{"compound": "K2Zn3O4", "space_group": "No. 15", "method": "r²SCAN", "compression modulus [GPa]": 60}
{"compound": "ScAl(BO3)2", "space_group": "No. 13", "method": "r²SCAN", "compression modulus [GPa]": 197}
{"compound": "Li2CdCl4", "space_group": "No. 227", "method": "r2SCAN+rVV10", "compression modulus [GPa]": 36}
{"compound": "Y10O9(O2)6", "space_group": "P-1", "method": "r2SCAN+rVV10", "compression modulus [GPa]": 158}